Computed values

r2SCAN gives YBi(BO3)2 (R-3) (remark: the crystal is unstable) an O2 release energy of 3.62 eV per molecule. r²SCAN+U gives Na2MgMnO4 (P2/c) an O2 release energy of 5.78 eV per molecule and a mass loss as O2 in the first decomposition step of 4.2 %.